Computed values

## NbOBrI2 in No. 12, +0.5% biaxial strain in the (010) plane
r2SCAN+D3(BJ) results
mean electron mass: 2.14 m_e

## In3Pd2Gd in No. 191
DFT (r2SCAN) results
volume: 21 Å³/atom

## InGaAsSb in Pmmn, on the lattice of InAlAsSb
DFT (PBEsol) results
mean distance to the nearest neighbour: 2.819 Å
mean distance from the Ga site to its 8 nearest neighbours: 2.945 Å

## La4HF3Cl8 in No. 44, at 0.5 GPa
rVV10 results
calculated smallest direct gap: 3.723 eV

## ordered Sr2.5Ca0.5Al2 in No. 123
PET-OMat-S (machine-learned potential) results
elastic constant C44: 21.16 GPa
Poisson's ratio (Hill average): 0.246
longitudinal speed of sound in a polycrystal: 3.759 km/s
transverse speed of sound in a polycrystal: 2.182 km/s
elastic Debye temperature: 221.8 K

## La2Cu2PbSn in P-6m2
PET-OMAD-S (machine-learned potential) results
shear modulus (Hill average): 31.68 GPa
Young's modulus (Hill average): 82.00 GPa
elastic constant C11: 127.6 GPa
elastic constant C12: 61.10 GPa
elastic constant C13: 46.47 GPa
elastic constant C33: 70.16 GPa

## Sn2Y in No. 63, +2.4% biaxial strain in the (001) plane, other dimensions held
DFT-LDA results
density of states within about 0.2 eV of the Fermi level: 0.458 states/eV per atom
energy relative to the unstrained cell: 13.12 meV/atom
mean in-plane stress, positive in tension: 3.330 GPa

## YSc2S in No. 166
hybrid DFT (HSE06) results
elastic Debye temperature: 332.6 K

## EuAgTeF in P4/nmm, -1.5% uniaxial strain along [110]
DFT (PBEsol) results
net moment: 1.8 μB/atom

## Sr2FeIr4Ge3 in P-4m2
DFT (PBEsol) results
net moment: 0.3 μB/atom

## NbBaP2 in No. 166
DFT (PBEsol) results
bulk modulus: 90 GPa

## AlCu3ScO6 in No. 160
MACE-MPA-0 (machine-learned potential) results
bulk modulus: 158 GPa

## CuCsGeF6 in No. 149
DFT (PBEsol) results
volume: 18 Å³/atom

## Co4CP in Fddd
PET-OMat-S (machine-learned potential) results
remark: without LO-TO splitting
top optical phonon: 726 cm-1

## NiTiSi4 in No. 22, on the lattice of TiNiGe4
vdW-DF results
calculated band gap: 0.0 eV

## CdCoSc3 in No. 194
DFT (r2SCAN) results
density of states within about 0.2 eV of the Fermi level: 1.123 states/eV per atom

## PbS (lead sulfide) in No. 38
DFT (r2SCAN) results
remark: doubtful: the gap is so narrow that the bands may be crossed or inverted
calculated band gap: 0.1 eV
lab value: PbS (Fm-3m): band gap 0.41 eV (bulk)

## Ir3Si in I4/mcm, -1% biaxial strain in the (110) plane
OFR2 results
calculated band gap: 0.0 eV

## V2Nb2Ti3N7 in No. 160, +2.25% biaxial strain in the (0001) plane, other dimensions held
DFT (PBEsol) results
density of states within about 0.4 eV of the Fermi level: 0.613 states/eV per atom
mean in-plane stress, positive in tension: 14.50 GPa

## GaPt2Li2 in No. 71
mBEEF results
calculated band gap: 0.0 eV

## ZnRhSr2 in No. 11
DFT-LDA results
density of states within about 0.2 eV of the Fermi level: 0.468 states/eV per atom

## Ir5W in No. 38
PET-MAD-S 1.6 (machine-learned potential) results
volume: 15 Å³/atom

## AsSeI in No. 2, on the lattice of AsSI
AK13 results
hole mass (harmonic mean over directions): 0.766 m_e

## Pd5SrGe2 in No. 71, at 3 GPa
DFT (r2SCAN) results
volume: 17 Å³/atom